DFT results

Hf2Al3C4 (No. 194) was studied in r2SCAN, for the best-conducting or the mean polarisation, where its photon energy at which transitions between bands give an ε2 of 1 for the best-conducting or the mean polarisation equals 1.66 eV and its energy of the lowest plasmon for the best-conducting or the mean polarisation equals 1.44 eV.
ordered CdSe0.5S0.5 (No. 122) was studied in r²SCAN, where its density equals 5.16 g/cm³, its energy above competing phases equals 4 meV/atom and its cohesive energy equals 2.69 eV/atom.
BeAl2S4 (No. 62) was studied in HSE06, where its computed band gap equals 3.58 eV.
Hf4NiSi (No. 124) was studied in r²SCAN, where its density equals 12.16 g/cm³, its energy above competing phases equals 40 meV/atom, its cohesive energy equals 6.32 eV/atom and its states at Fermi level equals 0.73 per eV per atom.
InGa2P3 (No. 36) was studied in r2SCAN+rVV10, where its density equals 4.42 g/cm³, its energy above competing phases equals 15 meV/atom and its cohesive energy equals 3.67 eV/atom.
Within r2SCAN+U, iron(III) niobate (FeNbO4) (No. 12) is found to have a magnetic moment of 0.00 μB/atom.
Within r²SCAN, BaCuOSe (No. 67) is found to have a formation energy of -1.40 eV/atom.
OsWRe2O12 (R-3m) was studied in r²SCAN, where its magnetic moment equals 0.00 μB/atom.
Zr2B2N (No. 166) was studied in GGA-PBEsol, where its resistivity at 300 K of a square wire 8 nm wide equals 24.3 μΩ cm.
CoBe7 (No. 225) was studied in r²SCAN, where its formation energy equals -0.04 eV/atom.
Within r2SCAN+rVV10, a (001)-oriented surface of tin(IV) fluoride (SnF4) (No. 139) is found to have a surface energy of 0.29 J/m2.
Within r2SCAN+rVV10, germanium ditelluride (GeTe2) (No. 122) is found to have a lattice thermal conductivity in its best direction at 300 K by the Boltzmann equation in r2SCAN of 1.77 W/(m K).